DFT results

Formula  Space group  Method  Result
In3GaNAs3  P3m1, no. 156  PBEsol  compression modulus 67 GPa
magnesium mercury zinc sulfide (MgHg2Zn3S6)  P3m1, no. 156  PBEsol  elastic modulus C13 46.31 GPa; elastic modulus C33 123.8 GPa; elastic modulus C44 18.75 GPa; isotropic Poisson ratio (VRH) 0.348; aggregate compressional wave velocity V_P 4.303 km/s; v_t (polycrystal) 2.075 km/s